We ran HSE06 hybrid DFT on tetragonal BeZnSn2Sb4 in No. 121 and found that its calculated band gap Eg is 0.22 eV.

When ZrBeSi in I41md is calculated with r2SCAN meta-GGA, the mean linear thermal expansion coefficient at 300 K within the full quasi-harmonic approximation (r2SCAN) is 7.4 ×10⁻⁶ K⁻¹ and the r²SCAN percentage of the remaining modes' thermal expansion offset at 300 K by modes that stiffen with increasing volume is 0.0 %.

When hexagonal Sc2B2Cl in No. 194 is calculated with r2SCAN+rVV10, the D_calc is 3.76 g/cc, the decomposition energy (negative if stable) is 39 meV/atom, the cohesive energy of the solid is 5.72 eV per atom and the DOS at EF is 0.32 per eV per atom.

We ran r2SCAN+rVV10 on cubic NaTl2ScF6 in No. 225 and found that its D_calc is 6.37 g/cc, its decomposition energy (negative if stable) is -42 meV/atom and its cohesive energy of the solid is 4.68 eV per atom.

When cubic Hf6Ni8Be15 in No. 225 is calculated with r2SCAN meta-GGA, the volume is 11.2 Å^3/atom.

We ran r2SCAN meta-GGA on orthorhombic Cs2SO4 in No. 70 and found that its formation enthalpy is -1.98 eV per atom. Experiment gives Cs2SO4 (Pnma) a formation enthalpy of -339.38 kcal/mol (298 K).

When orthorhombic CoSbTe in No. 31 is calculated with r2SCAN meta-GGA, the volume is 20.9 Å^3/atom.

We ran r2SCAN+rVV10 on trigonal KSr2NF2 in No. 164 and found that its D_calc is 3.98 g/cc, its decomposition energy (negative if stable) is 2 meV/atom and its cohesive energy of the solid is 4.30 eV per atom.

When TaNiAs2 in Pnma is calculated with r2SCAN meta-GGA, the formation enthalpy is -0.30 eV per atom.

When orthorhombic InHfTaN4 in No. 46 is calculated with r2SCAN meta-GGA, the volume is 13.1 Å^3/atom.

When rhombohedral ZrV2H3 in No. 166 (compare: mixture) is calculated with LDA against the same mixture, the LDA energy relative to the mixture of competing phases is 70 meV/atom.

When SrZnGeO4 in I-4 is calculated with r2SCAN meta-GGA, the maximum thickness-mode coupling k_t² for longitudinal bulk acoustic waves is 3.4 %, the maximum longitudinal piezoelectric strain coefficient is 8.0 pC/N, the largest e33 over all crystal orientations is 0.57 C/m2, the g33,max is 91.4 mV m/N, the piezoelectric d coefficient for hydrostatic loading is 0.0 pC/N and the max. piezoelectric shear coefficient d_shear is 19.6 pC/N.

When RuP4 in C2/c is calculated with r2SCAN meta-GGA, the magnetic moment per atom is 0.00 Bohr magnetons per atom.

When orthorhombic Y2AlSi3 in No. 44 is calculated with r2SCAN meta-GGA, the volume is 19.6 Å^3/atom.

We ran DFT (PBEsol) on tetragonal Nd2ThN3 in No. 139 and found that its direction-averaged CLTE (PBEsol, full QHA, T = 300 K) is 7.7 ×10⁻⁶ K⁻¹ and its proportion of the expansion from γ > 0 modes offset by γ < 0 modes at 300 K in PBEsol is 0.0 %.

We ran DFT (PBEsol) on orthorhombic Sc3OsC4 in No. 71 and found that its D_calc is 6.87 g/cc and its DOS at EF is 0.32 per eV per atom.